Calculated properties

DFT-r2SCAN gives the (010) surface plane of epsilon-Ag3Sn in Pmmn (top layer AgSn, then 2 Ag) a WF of 4.31 eV.